First-principles data

Compound; Space group; Case; Theory; Remark; Theoretical smallest direct gap [eV]; observed
delafossite CuInO2; R-3m; -; HSE03; -; 2.363; -
scandium gallium nitride ScGaN2; R-3m; (0001) in-plane biaxial strain of -0.5%; DFT-PBEsol; -; 2.847; -
zinc-blende HgSe; F-43m; at 2 GPa; PBE0; doubtful: the k-mesh, or the interpolation on it, may be too coarse; 0.544; HgSe (F-43m) at ambient pressure: band gap = 0.0 eV (zero-gap material)
BeZnSeTe; R3m; +3% uniaxial strain parallel to [0001]; HSE06@PBE; -; 2.210; -